strontium nickel palladium phosphide (Sr2NiPdP2) (space group P-6m2) by r2SCAN meta-GGA → elastic tensor component C11 156 GPa, elastic tensor component C12 79.0 GPa, elastic tensor component C13 42.7 GPa, elastic tensor component C33 117 GPa, elastic tensor component C44 37.0 GPa
SiBPN4 (space group R3) by r2SCAN meta-GGA → elastic tensor component C11 473 GPa, elastic tensor component C12 119 GPa, elastic tensor component C13 112 GPa, elastic tensor component C33 378 GPa, elastic tensor component C44 39.6 GPa, elastic tensor component C14 -6.8 GPa
SrCaCrP2O8 (space group P-1) by r2SCAN+U → elastic tensor component C11 120 GPa, elastic tensor component C12 55.7 GPa, elastic tensor component C13 61.5 GPa, elastic tensor component C22 138 GPa, elastic tensor component C23 52.9 GPa, elastic tensor component C33 141 GPa
Cu-Rh-In compound Cu2RhIn (space group P4/mmm) by r2SCAN meta-GGA → elastic tensor component C11 226 GPa, elastic tensor component C12 150 GPa, elastic tensor component C13 121 GPa, elastic tensor component C33 208 GPa, elastic tensor component C44 83.4 GPa, elastic tensor component C66 106 GPa